Formula	Space group	System	Theory	Remark	Result
sillenite-type Bi₁₂TiO₂₀	-	substitutional Sn impurity at the Bi site	HSE06 hybrid DFT	-	E(1+/1-) - E_VBM 2.15 eV; E_CBM - E(1+/1-) 1.38 eV
GaRhO₃	R3̄	(101̄4) surface plane, outermost layer O, subsurface 2 O	r2SCAN meta-GGA	-	outward displacement of the outermost O atoms relative to the slab centre -0.10 angstrom
BaLaBS₄	P2₁/m	(001) surface plane, outermost layer Ba, subsurface S	r2SCAN meta-GGA	-	direction-averaged surface stress (tensile positive) 0.7 N/m
AgZn₂GaO₄	I4̄2m	substitutional Sr impurity at the Ag site, in equilibrium with the competing phases the host would decompose into	r2SCAN with HSE06 band edges	further charges may be stable	formation energy with the Fermi level at midgap 0.19 eV
WOF₄	I4	vacant O site	HSE06 hybrid DFT	further charges may be stable	E(2+/1+) - E_VBM 3.65 eV; E_CBM - E(2+/1+) 2.63 eV
α-TiNI	-	I self-interstitial	HSE06 hybrid DFT	-	E(1+/0) - E_VBM 0.55 eV; E_CBM - E(1+/0) 0.00 eV
AgCuGa2Te2Se2	C2	Mg on Cu's site	r2SCAN+rVV10 with HSE06 band edges	-	E(1+/0) - E_VBM 1.18 eV; E_CBM - E(1+/0) 0.01 eV
Sr₂Pt(OH)₈	P2₁/c	(010) surface plane, outermost layer H, subsurface O	r2SCAN meta-GGA	-	outward displacement of the outermost H atoms relative to the slab centre 0.43 angstrom
Li₇Ge₂	Cmmm	(110) surface plane, outermost layer Li, subsurface Li and Ge and, on the other side, outermost layer Li, subsurface Ge and Li	r2SCAN meta-GGA	-	average surface energy of the two slab faces 0.58 J m-2; mean direction-averaged surface stress (tensile positive) 1.0 N/m
DySI	Pmmn	(013) surface plane, outermost layer I, subsurface Dy, I, S, S and Dy, from the bulk band edges	r2SCAN+rVV10	4f levels left out	electron affinity 3.72 eV
alpha-Ta₂C	-	Ga at infinite dilution	r2SCAN meta-GGA	it replaces Ta	solution energy at the solubility limit 2.46 eV; change in volume on solute incorporation -0.7 Å³ per solute atom
La₂Hf₂O₇ pyrochlore	-	O self-interstitial	HSE06 hybrid DFT	-	E(1+/0) - E_VBM 0.94 eV; E_CBM - E(1+/0) 5.04 eV; E(0/2-) - E_VBM 1.59 eV; E_CBM - E(0/2-) 4.39 eV
4H-SiC	P6₃mc	P-Cl pair (P(C)–Cl(C))	HSE06 hybrid DFT	Cl_C–P_C(+4) may not be converged	magnetic moment (q = +4) 0 Bohr magnetons
Ba₂CaRuO₆	Fm3̄m	(111) surface plane, outermost layer a half layer of Ca, subsurface Ba	r2SCAN meta-GGA	-	work function φ 2.66 eV
V5Te8	C2/m	(001) surface, ending in Te over 2 Te	r2SCAN+rVV10	-	work function φ 5.35 eV
SnO	P4/nmm	Al diffusing interstitially, tetragonal, +1 charge state	HSE06 hybrid DFT	r2SCAN's barrier changed by +0.39 eV from the smaller supercell to the larger, so it may not be converged in the cell's size	migration energy for two-dimensional diffusion in the (0 0 1) plane 1.79 eV